Compound & System & Theory & Peak electron-impact TICS [Å²] \\
\hline
gaseous GaCl & name: gallium monochloride & binary-encounter-Bethe (BEB) theory on Hartree-Fock orbitals with an ωB97M-V threshold & 6.51 \\